Computed values

HSE06 predicts that AuAg4Zn4 [I4/mmm] has a theoretical band gap of 0.00 eV.

r2SCAN gives Fe6CoPt2Ni3 [P4mm] a net magnetic moment of 1.85 μB/atom.